Pt3Au (space group Pm-3m)
functional: DFT (LDA)
enthalpy of formation: 0.07 eV atom⁻¹

Rb$_3$NbTe$_4$ (space group I$\bar{4}$3m)
functional: rSCAN
remark: doubtful: it includes the strain energy of another functional's geometry
enthalpy of formation: -0.96 eV atom⁻¹

Ti2MoTe6 (space group P-6m2)
functional: r2SCAN+rVV10
enthalpy of formation: -0.56 eV atom⁻¹

RbLiCuP (space group P2$_1$/m)
functional: DFT-r2SCAN
enthalpy of formation: -0.51 eV atom⁻¹

SrCaPd$_2$Cd$_4$Si$_2$ (space group C2)
functional: PET-OMAD-S (machine-learned potential)
enthalpy of formation: -0.40 eV atom⁻¹

Ga$_5$N$_2$P$_2$As (space group Imm2)
functional: DFT-PBEsol
enthalpy of formation: -0.27 eV atom⁻¹

BaMg$_2$Pd (space group Cmcm)
functional: DFT (LDA)
remark: doubtful: it includes the strain energy of another functional's geometry
enthalpy of formation: -0.46 eV atom⁻¹

AuAsO$_2$ (space group C2/m)
functional: DFT (LDA)
remark: doubtful: it includes the strain energy of another functional's geometry
enthalpy of formation: -0.80 eV atom⁻¹

Ga$_3$Al$_5$N$_7$P (space group P3m1)
functional: PET-MAD-S 1.6 (machine-learned potential)
enthalpy of formation: -1.07 eV atom⁻¹

Rb3Na3Cd6AsP5 (space group P31m)
functional: DFT-PBEsol
enthalpy of formation: -0.30 eV atom⁻¹

Zr2WGe2 (space group P4/mbm)
functional: LDA+SOC
enthalpy of formation: -0.68 eV atom⁻¹

SrHg$_2$P$_2$ (space group P$\bar{3}$m1)
functional: DFT-r2SCAN
enthalpy of formation: -0.45 eV atom⁻¹